Q: What does B3LYP-D4/C-PCM with no outer waters give for [MnCl$_2$(H$_2$O)$_4$](aq) (sextet state, octahedral geometry)?
A: The min. bond length (Mn-Cl) is 2.454 Å, the longest Mn–Cl bond length is 2.468 Å, the length of the shortest Mn–OH₂ bond is 2.267 Å and the d$_{max}$(Mn–OH2) is 2.276 Å.